Computed values

An N atom (bonded to 2 H and C, and to Si of the surface; donating an H bond to O) of intact adsorbed (3-aminopropyl)triethoxysilane on dried amorphous SiO2, with strained, exposed Si and 1.4 free OH per nm² (coverage 0.69 per nm²) was studied in r2SCAN+rVV10 (remark: one small patch, and a learned potential made the glass; the surface is metastable, as it has a lower form), where its d<sub>min</sub>(N–H) equals 1.02 Å, its d<sub>max</sub>(N–H) equals 1.03 Å, its N–C bond length equals 1.49 Å, its N–Si bond length to the surface equals 1.89 Å, its r(H···O) as hydrogen-bond donor equals 1.98 Å and its vertical offset Δz from the highest non-H atom of the pre-adsorption surface equals 0.3 Å.

An N atom (in NH2; bonded to 2 H, and to 2 W of the surface) of the adsorbed product of the step NH3 → NH2* + H* (NH3 dissociates at a bond to H) on bare W(110) surface (coverage 0.88 × 10¹⁴ cm⁻²) was studied in r2SCAN+rVV10 (remark: the product may have lower forms), where its d<sub>min</sub>(N–H) equals 1.01 Å, its d<sub>max</sub>(N–H) equals 1.02 Å, its shortest N(adsorbate)–W(surface) bond length equals 2.16 Å, its d<sub>max</sub>(N–W_surf) equals 2.17 Å and its vertical offset Δz from the highest non-H atom of the pre-adsorption surface equals 1.8 Å.

A surface N atom (bonded to 2 H and Si, and to Si of the adsorbate; donating an H bond to N; 0.1 Å below the adsorbate-free surface's top heavy atom) beside intact adsorbed SiH2I2 on (2×1)-reconstructed Si(100) surface with one Si–NH<sub>2</sub> and one Si–H per dimer, all Si–NH<sub>2</sub> on the same side of the row (coverage 0.85 × 10¹⁴ cm⁻²) was studied in r2SCAN+rVV10 (remark: at best metastable, as a reacted form is lower), where its d<sub>min</sub>(N–H) equals 1.02 Å, its d<sub>max</sub>(N–H) equals 1.03 Å, its N–Si bond length equals 1.83 Å, its N(surface)-Si(adsorbate) bond distance equals 2.06 Å and its r(H···N) as hydrogen-bond donor equals 2.28 Å.